{"formula": "Bi25GaO40", "sg": "P23", "case": "no spin", "xc": "r²SCAN", "formation energy [eV per atom]": -1.29}
{"formula": "Sn11RhInMg5O30", "sg": "No. 8", "xc": "an optimally tuned hybrid with spin-orbit coupling", "calculated band gap [eV]": 2.62}
{"formula": "Co4Te3O12", "sg": "No. 2", "xc": "r²SCAN+U+rVV10", "shear modulus [GPa]": 37, "Young's modulus [GPa]": 93}
{"formula": "FeMn", "sg": "No. 51", "xc": "r²SCAN", "energy of the cheapest swap of two unlike atoms [eV]": 0.35}
{"formula": "Sc2SbSe2", "sg": "No. 166", "xc": "r²SCAN+rVV10", "density [g/cm³]": 4.75, "energy above competing phases [meV/atom]": 193, "cohesive energy [eV/atom]": 4.75, "states at Fermi level [per eV per atom]": 0.26}
{"formula": "Mg2Pt13Ag5", "sg": "R-3m", "xc": "r²SCAN", "net magnetic moment [μB per atom]": 0.00}
{"formula": "Cu5Li2Na3O6F2", "sg": "No. 11", "xc": "r²SCAN", "shear modulus [GPa]": 30, "Young's modulus [GPa]": 76}
{"formula": "Hf2O5H2", "sg": "No. 14", "xc": "r²SCAN", "calculated band gap [eV]": 4.89}
{"formula": "chromium niobate", "sg": "No. 113", "xc": "r²SCAN", "volume [Å³ per atom]": 10.9}
{"formula": "Be4Ni5Si2(112) slab", "sg": "No. 71", "case": "spin-paired calculation", "xc": "r²SCAN", "surface energy [J/m²]": 2.03}
{"formula": "Ge10Si3O26", "sg": "No. 136", "xc": "r²SCAN", "density [g/cm³]": 5.83, "cohesive energy [eV/atom]": 5.30}
{"formula": "MgK2GeS4", "sg": "No. 70", "xc": "r²SCAN+rVV10", "mean surface energy of the equilibrium shape [J/m²]": 0.29, "share of the equilibrium shape on its main form of face [%]": 51, "flatness of the equilibrium shape": 1.13, "elongation of the equilibrium shape": 2.86, "sphericity of the equilibrium shape": 0.80, "formation energy of a 5 nm particle [eV per atom]": -1.156}
{"formula": "InBiBa2S5", "sg": "No. 62", "xc": "r²SCAN+rVV10", "bulk modulus [GPa]": 36}
{"formula": "LuWN3", "sg": "Pbcn", "xc": "r²SCAN", "volume [Å³ per atom]": 15.0}
{"formula": "GaPt6U", "sg": "No. 65", "xc": "r²SCAN", "volume [Å³ per atom]": 16.5}
{"formula": "AlCuI4", "sg": "No. 82", "case": "start: HSE06", "xc": "GW (G0W0@HSE06)", "calculated band gap [eV]": 4.47}